Calculated properties

[DFT-PBE] Fe2Ni (I4/mmm), starting from orthorhombic Fmmm: ΔEf = -0.02 eV/atom
[AM05] LiCrTe2 (P-3m1) (remark: doubtful: it includes the strain energy of another functional's geometry): ΔEf = -0.44 eV/atom